compound  symmetry  case  theory  V/N [Å³ per atom]
MgZnO2  P-3m1  uniaxially strained by -0.5% along [0001]  DFT-PBEsol  9.5
In4GaSb5  Imm2  biaxially strained by -1.2% in the (001) plane  PET-OMAD-S (machine-learned potential)  32.9
Co2NbSi2  I4/mmm  +2.4% biaxial strain in the (100) plane  mBEEF  12.6
PtPbBiO6  P312  biaxially strained by -1.2% in the (0001) plane  vdW-DF3-opt2  14.1